## NiCr₃Ru₄B₈O₂₄ (space group #148), V_O× center, O-rich
DFT (r2SCAN) results
defect formation energy: 5.19 eV

## TiSi₂N₄ (space group #164), V_N× center, N-rich
DFT (r2SCAN) results
defect formation energy: 3.19 eV

## TiScLaSrO₆ (space group #7), V_O× center, O-rich
r²SCAN+U results
defect formation energy: 6.64 eV

## Ta3Ru8Sn5 (space group Cm), neutral Ru vacancy, Ru-rich
DFT (r2SCAN) results
defect formation energy: 0.27 eV

## Sn₃CdAg₂Se₂S₆ (space group #166), V_Ag× center, Ag-rich
r²SCAN+rVV10 results
defect formation energy: 1.08 eV

## Nb4Os4SnSb3 (space group P-43m), neutral Nb vacancy, Nb-rich
DFT (r2SCAN) results
defect formation energy: 3.12 eV

## ordered Ba₀.₂Ca₀.₈Te (space group #194), V_Te× center, Te-rich
r²SCAN+rVV10 results
defect formation energy: 4.59 eV

## ordered Ga₀.₅Al₁.₅O₃ (space group #206), V_O× center, O-rich
r²SCANh results
defect formation energy: 6.37 eV

## Ti11Mo10Al59 (space group C2/m), neutral Mo vacancy, Mo-rich
DFT (r2SCAN) results
defect formation energy: 2.04 eV

## AlPtTa (space group #194), V_Al× center, Al-rich
DFT (r2SCAN) results
defect formation energy: 2.38 eV

## CsCuWTe4 (space group I-4), neutral Cu vacancy, Cu-rich
r²SCAN+rVV10 results
defect formation energy: 1.17 eV

## Pt₅HfSi (space group #123), V_Pt× center, Pt-rich
DFT (r2SCAN) results
defect formation energy: 1.76 eV